## aluminum-terminated (100) face of theta-phase CuAl₂ after adsorption of one carbon atom per cell, as-cut d_12 = 1.09 Å, second layer (Al), 115 Å² surface cell
LAK + Boltzmann transport results
remark: the same calculation in r2SCAN missed its lab check on pure metals; the bare face reconstructs in this cell; includes a change of the whole surface's reconstruction
surface diffuseness 1 − p (0 = fully specular): 0.684
Δρ·d per surface, thick-film limit, averaged over current directions: 10.17 μΩ cm nm
resistivity increase due to surface scattering times film thickness, per surface, for thick films carrying current along [001]: 8.56 μΩ cm nm
resistivity increase due to surface scattering times film thickness, per surface, for thick films carrying current along [010]: 11.78 μΩ cm nm
diffuse scattering cross section per defect: 23.2 Å²
increase in ρt over the clean surface, normalized to 1 defect per nm²: 3.46 μΩ cm nm

## solution-phase equilibrium [Ta(O₂)₂(OH)₂(H₂O)]⁻ ⇄ [Ta(O₂)₂(OH)₃]²⁻ + H⁺ (solvent: water), ligand, in any protonation state: peroxide
ωB97M-V/SMD//B3LYP-D4 with 12 explicit outer waters plus a DLPNO-CCSD(T) correction found without them results
remark: the same calculation in ωB97M-V/SMD missed its lab check; the method's mean absolute error on like measurements is 1.9 log units
acid ionization constant (pK_a) at 25 °C: 9.9

## amorphous In-Zn oxide (In:Zn = 1:5), O atom (bonded to 1 In and 2 Zn; to 1 In and 3 Zn without the defect; 3.49 Å from the defect) at an O vacancy (charge 0; the missing O was bonded to 1 In and 4 Zn; nearest metals Zn at 1.7 Å, Zn at 1.7 Å, In at 2.3 Å, Zn at 2.3 Å and Zn at 2.4 Å)
HSE06 on r2SCAN geometries results
remark: such values missed their lab check; a learned potential made the glass; it may ionize in a larger cell; the sign means little, as η is near 1
¹⁷O quadrupole coupling C_Q (eQV_zz/h): 3.97 MHz

## the gas-phase protolysis Rh(acac)(cod) + HCl → Rh(cod)Cl + Hacac, Hacac: acetylacetone (enol), acac: acetylacetonate, cod: 1,5-cyclooctadiene
transition-state theory with Eckart tunneling on ωB97M-V//ωB97X-D3(BJ) results
remark: this method missed its lab check on rates
log10 k_HPL at 100 °C (k in cm³/molecule/s): -16.6
log10 k_HPL at 200 °C (k in cm³/molecule/s): -15.9
log10 k_HPL at 300 °C (k in cm³/molecule/s): -15.5
log10 k_HPL at 400 °C (k in cm³/molecule/s): -15.1

## reaction 9 RhSi(s) + Rh(acac)3(g) → 2 Rh5Si3(s) + 3 SiO2(s) + 39/4 C(s) + 21/4 CH4(g), acac: acetylacetonate
optB88-vdW//rev-vdW-DF2 results
remark: this method missed its lab check, putting depositions too far uphill
reaction energy (electronic): -16.74 eV
Δ_rG at 200 °C, p_i = 1 bar for every gas: -19.14 eV
Δ_rG at 300 °C, p_i = 1 bar for every gas: -19.58 eV
Δ_rG at 400 °C, p_i = 1 bar for every gas: -19.98 eV

## the aqueous cleavage of the Si-O bond of Si(OH)2F-OH by H3PO4, 3 further explicit waters, etchant at 1 mol/L, associative path
LC-ωPBE-D3(BJ)/SMD//B3LYP-D4 results
remark: this method missed its lab check; in ωB97M-V/SMD it lies below a neighboring minimum, so is no barrier from that side
Gibbs energy ΔG of transition state 2 (transfer of hydrogen) relative to the infinitely separated reactants at 25 °C: 26.8 kJ/mol

## reaction Ti(N(CH3)2)2(C2H5)Cl* → Ti(N(CH3)2)2(C2H4)Cl* + H* on Al-terminated Al3Ti(110)
rev-vdW-DF2 results
remark: further bonds break past the saddle
transition-state C–H bond length for the bond being broken: 1.65 Å
absolute value of the transition-state imaginary frequency, frozen slab: 421 cm⁻¹
q_Bader(ads) at the TS: -1.50 e
change in forward activation energy on including zero-point energy: -0.12 eV

## the reaction SiIOC(CH3)(CHC(CH3)(O))* → acac* + SiI* on Si-terminated NiSi2(111), acac: acetylacetonate
optB88-vdW//rev-vdW-DF2 results
remark: not checked against measurements
reaction energy at infinite separation of the adsorbed species: 0.60 eV

## 3C-SiC in F-43m, Pd on Si's site
DD-RSH-CAM results
nearest-neighbour distance d_NN of Pd (neighbour: C), charge +2: 2.01 Å
Pd dopant offset from the lattice site at q = +2: 0.01 Å
nearest-neighbour distance d_NN of Pd (neighbour: C), charge +1: 2.02 Å
Pd dopant offset from the lattice site at q = +1: 0.03 Å
nearest-neighbour distance d_NN of Pd (neighbour: C), charge 0: 2.01 Å
Pd dopant offset from the lattice site at q = 0: 0.00 Å

## C6* chain formation from the C6* ring on silicon-terminated NbSi₂(101̄2), chain-C6: a chain of bare carbon atoms, ring-C6: a ring of bare carbon atoms
harmonic transition-state theory on rev-vdW-DF2 results
remark: this method missed its lab check on barriers; the surface itself rearranges
base-10 logarithm of the forward reaction rate constant in s⁻¹ at 200 °C: 8.6
base-10 logarithm of the forward reaction rate constant in s⁻¹ at 300 °C: 9.5
base-10 logarithm of the forward reaction rate constant in s⁻¹ at 400 °C: 10.1
decadic logarithm of the backward rate coefficient in s⁻¹ at 300 °C: 1.4

## nitrogen incorporated interstitially at the boundary between (101) twins in the C54 phase of TiSi₂, coverage of 1.24 solute atoms per nm², with c the longest axis and a the shortest
LAK + Landauer transport results
remark: the same calculation in r2SCAN missed its lab check on pure metals' clean boundaries; may not be converged
segregation-induced change in GB specific resistance: 0.205 fΩ m²
Sharvin-corrected specific resistance: 1.17 fΩ m²
mean electron reflectivity: 43.1 %
G/A (Landauer): 0.3683 ×10¹⁵ S/m²

## surface reaction Al(CH₃)₂(ads) + NiCl₂(ads) → Al(CH₃)₂Cl(ads) + NiCl(ads) on Al/Ni-terminated NiAl(110)
harmonic transition-state theory on optB88-vdW//rev-vdW-DF2 results
remark: the same calculation in rev-vdW-DF2 missed its lab check on barriers; the saddle is only one stage's, and another may be higher; DFT didn't follow the whole path
base-10 logarithm of the per-site forward rate constant in s⁻¹ at 200 °C and unit coverages: 7.9
base-10 logarithm of the per-site forward rate constant in s⁻¹ at 300 °C and unit coverages: 8.5
base-10 logarithm of the per-site forward rate constant in s⁻¹ at 400 °C and unit coverages: 9.0
log10 of the backward rate constant in site⁻¹ s⁻¹ at 300 °C and unit coverages: 8.4

## gas-phase DEA reaction NbOF₃ + e⁻ → NbF₃⁻ + O
CCSD(T)//ωB97X-D3(BJ) results
remark: not checked against measurements; some of this molecule's thresholds have a large triples correction; a ground state's spin is unsure
thermodynamic threshold (T = 0 K): 6.75 eV

## C in Fd3̄m, B–H complex (B_{C}–Hᵢ), charge 0, atom: C with 1 H at 1.13 Å, 3 C at 1.52 to 1.53 Å and 1 B at 1.87 Å, 1.1 Å from the defect
r2SCAN ΔSCF results
remark: such values missed their lab check; it made C-H's shift too negative
C 1s core-level shift relative to the perfect crystal: 0.32 eV

## Rh₂KP₂ in I4/mmm, r²SCAN geometry
r2SCAN + SOC + Boltzmann transport with a constant mean free path results
remark: the same calculation in r2SCAN missed its lab check; a component's sign depends on the scattering that is assumed; so anisotropic that a polycrystal's value can lie far from the mean; numerically unsure, as it hardly conducts in one direction
ordinary Hall coefficient for B ∥ a and ω_cτ ≪ 1 at 295 K (R_H < 0 for electrons): -3.92 ×10⁻¹⁰ m³/C
ordinary Hall coefficient R_0 in the low-field limit (T = 295 K, H ∥ c, negative for electrons): -7.29 ×10⁻¹⁰ m³/C
ordinary ⟨R_H⟩ (295 K, B → 0, orientation average): -5.04 ×10⁻¹⁰ m³/C

## α-AlF3 in R-3c, Co on Al's site
r2SCAN with HSE06 band edges results
remark: less sure for a partly filled d or f shell; the host's gap may be too narrow; this method missed its lab check
(+/0) level relative to the valence band maximum: 1.85 eV
(+/0) level's depth below the conduction band minimum: 8.67 eV
(0/−) level relative to the valence band maximum: 5.16 eV
(0/−) level's depth below the conduction band minimum: 5.35 eV

## (2,4-dimethylpentadienyl)(ethylcyclopentadienyl)ruthenium adsorbed on amorphous SiO2 with 4.1 OH per nm², coverage 0.69 × 10¹⁴ cm⁻², molecular state
ωB97M-V//r2SCAN+rVV10 results
remark: the same calculation in r2SCAN+rVV10 missed its lab check; one small patch, and a learned potential made the glass; the surface is metastable, as it has a lower form
adsorption energy (negative if bound): -1.31 eV

## stack of nitrided SiO2 on 4H-SiC(11-20), interface ID: 2
HISS results
remark: one small model of the interface; the same calculation in HSE06 missed its lab check
valence band offset (VBM of 4H-SiC less that of amorphous SiO2): 2.97 eV
conduction band offset (CBM of amorphous SiO2 less that of 4H-SiC): 1.90 eV

## the gas-phase dissociative ionization e⁻ + SnCl(NH2)2 → SnCl(NH2)⁺ + NH2 + 2 e⁻
B2GP-PLYP-D3(BJ)//ωB97X-D3(BJ) results
remark: not checked against measurements
thermodynamic threshold (T = 0 K): 10.11 eV

## 6-atom Au cluster on Ru(0001), with a full layer of H in fcc hollows
r2SCAN+rVV10 results
remark: this method missed its lab check; reactions weren't searched for, so a lower one may exist
energy of the configuration with broken surface bonds relative to the lowest-energy intact one: -0.53 eV

## amorphous RuO₂ film on Ru(0001) bearing 3.8 OH/nm² (model of the native oxide on Ru), reaction O-[C3H9Si]* + Ru(EtCp)2 → O-Ru(EtCp)* + [C3H9Si]EtCp (Ru(EtCp)2 = bis(ethylcyclopentadienyl)ruthenium) at a full inhibitor layer of (dimethylamino)trimethylsilane (bound by SiMe3(NMe2) + H* → SiC3H9* + C2H7N; 2.5 per nm²), 10 Pa gas pressure, 1.57 nm² cell
transition-state theory on r2SCAN+rVV10 results
remark: not checked against measurements; from a constrained structure, not a true saddle; one patch of a glass that a learned potential made; with estimated vibrations
log10(A / s⁻¹) for the reaction from the adsorbed state at 250 °C: 12.6
log k (base 10, k in s⁻¹) for the surface reaction from the adsorbed state at 250 °C: -29.2

## elementary step CNC(CH₃)NC* → CNC(CH₂)NC* + H* at the Co/Si-terminated (100) surface of CoSi
RPBE//rev-vdW-DF2 results
activation energy from the adsorbed reactant: 1.49 eV

## initially bare anatase TiO2(101), after replacing 1.7 O per nm² by S, reaction O(surface) + 1/2 S2(g) → S(surface) + 1/2 O2(g), A = 1.16 nm² per surface cell
HSE06//r2SCAN+rVV10 results
remark: not checked against measurements
mean ΔE_rxn from zero up to this coverage: 1.90 eV

## gaseous pentaethoxotantalum (Ta(OEt)5), C atom (bonded to 3 H and C; one of 5 alike), isolated molecule
RPBE ΔSCF on r2SCAN+rVV10 geometries results
remark: its lab check passed, but lacked some of these elements
C 1s CEBE (vs. vacuum, calibrated to one measured line): 290.28 eV
C 1s CLS relative to C coordinated to 4 H in an isolated CH₄ molecule: -0.56 eV

## [Pd(NH₃)(H₂O)₃]2+ in water, S = 0 state in square-planar geometry
ωB97M-V/SMD//B3LYP-D4 with no outer waters results
Pd–NH3 Wiberg bond index: 0.51
smallest Pd–O(water) Wiberg bond index (WBI): 0.26
highest WBI among the Pd–H2O bonds: 0.31

## ScF3(100) at its fivefold site, reaction Sc* + 3 F* + 3 H(Me2amd)(g) → Sc vacancy + Sc(Me2amd)3(g) + 3 HF(g) (Me2amd = N,N'-dimethylacetamidinate) at a top Sc atom (originally bonded to 5 F), 1.62 nm² cell
r2SCAN+rVV10 results
remark: this method missed its lab check on which materials etch; the vacancy's form may be peculiar to r2SCAN+rVV10
overall reaction energy per atom removed: 6.49 eV

## two-dimensional MoS₂ monolayer, one impact of a neutral 25 eV H atom, incidence along the surface normal, impact parameters of 1.44 Å and 1.89 Å with respect to two first-layer S atoms, surface temperature 0 K, depth counted downward from the top host atom
r2SCAN molecular dynamics results
remark: one trajectory, not a mean
slab KE at t = 0.1 fs: 0.00 eV
slab KE at t = 1 fs: 0.00 eV
slab KE at t = 1.9 fs: 0.00 eV
slab KE at t = 2.9 fs: 0.00 eV
slab KE at t = 3.8 fs: 0.00 eV
slab KE at t = 4.7 fs: 0.00 eV

## SiMeCl3 adsorbed on bare TiN(100), coverage 0.86 per nm², reacted: split into SiCH3Cl2 (on Ti) and Cl (on Ti), 1 Si-Cl bond opened
vdW-DF2 results
remark: the same calculation in r2SCAN+rVV10 missed its lab check; other products may be lower
ΔE_ads, reactive, from the gas phase (exothermic < 0): -2.22 eV

## SF₆ adsorbed on an amorphous Si₃N₄ surface carrying 4.3 NH₂ and 4.3 NH groups per nm², coverage 0.86 × 10¹⁴ cm⁻², molecular state
RPBE-D3//r2SCAN+rVV10 results
remark: not checked against measurements; one small patch, and a learned potential made the glass; the surface is metastable, as it has a lower form
adsorption energy (negative if bound): -0.26 eV

## CuAu-I Ga₀.₅Al₀.₅As, Ru at the Al position, alloy with an ordered atomic arrangement
DD-RSH-CAM results
nearest-neighbour distance d_NN of Ru (neighbour: As), charge -2: 2.44 Å
Ru dopant offset from the lattice site at q = -2: 0.01 Å

## dissociation of adsorbed Pt(CH₂) into Pt* and CH₂* on Pt(111)
optB88-vdW//rev-vdW-DF2 results
remark: this method puts whole depositions too far uphill
reaction energy at infinite separation of the adsorbed species: 0.29 eV

## AlTi in P4/mmm, glide on (111) with slip vector 1/6[112̄], ε_∥ = −2% (biaxial, in-plane, tension positive)
LDA on r2SCAN geometries results
remark: not checked against measurements
unstable stacking fault energy γ_usf with relaxation only normal to the slip plane: 316 mJ/m²
generalized stacking fault energy (GSFE) at the end of the slip path, relaxed only normal to the fault plane: 194 mJ/m²